Simulation summary

Within hybrid DFT (HSE06), a rhenium-on-hafnium substitution in hafnium(IV) oxide (HfO₂) [#29] is found to have a ZPL position for hole capture by a center of charge 0 of 3.07 eV, a lattice reorganization energy λ (h⁺ capture, initial q = 0) of 1.33 eV, an average vibrational quantum for hole capture by a center of charge 0 of 62 meV, a lower bound to the Huang-Rhys S factor for hole capture at a centre in charge state 0 of 21.4, a classical activation energy for non-radiative capture of a hole by the defect with charge 0 of 0.56 eV and a vertical emission energy for radiative hole capture by the 0 state of 1.73 eV.
An O atom (bonded to 1 In, 2 Ga and 1 Zn; 2.80 Å from the defect) at an O vacancy holding two H (charge +2; as one H on metal and a hydroxyl; the missing O was bonded to 1 In, 1 Ga and 1 Zn; nearest metals In at 2.0 Å, Ga at 2.0 Å, Zn at 2.5 Å, Zn at 2.9 Å and Ga at 2.9 Å) in non-crystalline InGaZnO₄ formed by cooling at 3 kelvin per picosecond was studied in HSE06 on r2SCAN geometries (remark: such values missed their lab check; a learned potential made the glass), where its oxygen-17 quadrupolar coupling C_Q equals -4.83 MHz.
Within DD-PBE0 on HSE06 geometries, Mg on Si's site in diamond cubic Si [Fd-3m] (charge 0, spin 1, about C3v symmetry, nucleus: Mg with 4 Si at 2.49 to 2.61 Å, part of the defect, 2.58 Å from the atom with the most spin) is found to have a Voronoi spin population of the atom of 0.200 electrons.
Within DFT (LDA), zinc blende Ga0.75Sc0.25N with compensating vacancies on 4.17% of the cation sites and compensating vacancies on 4.17% of the N sites (stress-free, one quasi-random Ga34Sc12N46 cell) (remark: not checked against measurements) is found to have an energy referenced to the wurtzite polymorph of 81.3 meV per formula unit.
gaseous RuOCl⁺ (singlet, cation of: chlorooxoruthenium) was studied in PBE0-D3(BJ)//ωB97X-D3(BJ), where its singlet–triplet electronic energy gap (ET − ES) equals 0.36 eV and its E_elec(quintet) − E_elec(singlet) equals 0.31 eV.
Within DFT (r2SCAN), vacancy-assisted diffusion of substitutional fluorine on oxygen sites in rutile germanium(IV) oxide [#136] (path: the lowest for long-range travel along one line, charge +3) (remark: the pair may not be bound; a rival form or path lies close; not checked against measurements) is found to have a migration volume (positive if pressure raises the barrier) of 1.9 Å3, a dE_m/dε for in-plane biaxial strain, (001) plane (ε > 0 in tension) of 40 meV/%, a min. dE_m/dε over orientations (uniaxial stress ∥ [100], tensile ε > 0) of -13 meV/% and a (∂Em/∂ε)_max over orientations, uniaxial stress along [100], tension positive of 34 meV/%.
atomic C adlayer on Rh(211) (cell cross-section 1.07 nm^2) was studied in rev-vdW-DF2 (remark: the surface itself rearranges; lies above a mixture of thinner and denser layers in rev-vdW-DF2), where its average formation energy per adsorbate with respect to CH₄ and H₂ gases, 15.0 adsorbates/nm² equals 2.00 eV.
The reaction [C5H14NSi]* + SiH2I2 → I* + [C5H14NSi]SiH2I* at a full inhibitor layer of (dimethylamino)trimethylsilane (bound by SiMe3(NMe2) → SiC5H14N* + ½ H2; 2.0 per nm²) on bare W(110) surface (1.48 nm² supercell, gas pressure 10 Pa) was studied in transition-state theory on optB88-vdW//r2SCAN+rVV10 (remark: not checked against measurements; a product has no bond to the surface, and might desorb; other bonds change too; with estimated vibrations), where its decadic logarithm of the reverse reaction rate constant, k in s⁻¹, at 400 °C equals -2.9.
Within r2SCAN + Landauer transport, manganese on the Ni sublattice at the Σ3 (112)[11̄0] symmetric tilt grain boundary in NiAl with the CsCl structure (areal solute density 1.24 atoms/nm²) (remark: this method missed its lab check on pure metals' clean boundaries; what a magnetic solute adds depends strongly on the functional; may not be converged) is found to have a solute-induced increase in specific grain boundary resistance of 0.141 fΩ m², a RA product of 0.432 fΩ m², a mean reflection coefficient for electrons of 31.2 % and a G/A (Landauer) of 0.7212 ×10¹⁵ S/m².
Se adatom on free-standing monolayer 2H-MoSe₂ was studied in rev-vdW-DF2 (remark: not checked against measurements), where its neutral-state formation energy with the Se chemical potential set to elemental solid Se equals 1.31 eV, its defect formation energy in the neutral charge state, Mo-rich limit equals 2.23 eV and its defect formation energy in the neutral charge state, Se-rich limit equals 1.31 eV.
The silicon self-interstitial in dizirconium silicide (Zr₂Si) [#140] was studied in DFT-PBEsol (remark: the same calculation in r2SCAN missed its lab check on diffusion in compounds), where its migration energy Em (∥ c) equals 0.44 eV and its Ea of diffusion along [001], formation energy included, stoichiometric material at 300 °C equals 4.33 eV.
Mo(CH₃)Cl₄/Mo(111) was studied in optB88-vdW//rev-vdW-DF2 (remark: the same calculation in rev-vdW-DF2 missed its lab check; some starts fell apart, so it may be short-lived), where its formation energy relative to Mo(s), CH₄(g), HCl(g) and H₂(g) equals -6.42 eV.
the gas-phase dissociative ionization e⁻ + MoHCl4 → MoHCl3 + Cl⁺ + 2 e⁻ was studied in PBE0-D3(BJ)//ωB97X-D3(BJ) (remark: not checked against measurements), where its thermodynamic threshold energy at 0 K equals 15.31 eV.
A hafnium vacancy defect in hafnon (hafnium(IV) silicate) (total spin moment of 2 μB in the +2 charge state and 1 μB in the +1 charge state, with a metastable structure in the +1 charge state) was studied in hybrid DFT (HSE06) (remark: such values missed their lab check), where its ħΩ (charge +2, +2/+1 configuration coordinate) equals 34 meV, its Franck–Condon shift dFC in charge state +1, from the geometry of charge state +2 equals 1.27 eV, its Huang–Rhys factor in charge state +1, starting from the geometry of charge state +2 equals 26, its ħΩ (charge +1, +2/+1 configuration coordinate) equals 42 meV and its PL band width W(0 K) for electron capture by the +2 state equals 0.48 eV.
a free-standing (011) film of 3 cation layers cut from polar orthorhombic (Pca21) ZrO2 (polar axis c, bare, faces named by its polarization as cut) was studied in PBEsol on r2SCAN+rVV10 geometries (remark: not checked against measurements), where its E_rel of the parent crystal (reference: bulk monoclinic P21/c) equals 52.3 meV per cation.
Within HSE06-D3//r2SCAN+rVV10, WOCl₄ on clean α-Al₂O₃(0001) (0.73 intact molecules per nm²) (remark: not checked against measurements; partly dissociated, with a bond stretched by over 18%; at best metastable, as a reacted form is lower in r2SCAN+rVV10; a bond of the surface opens) is found to have a binding energy to the surface (negative if bound) of -3.00 eV.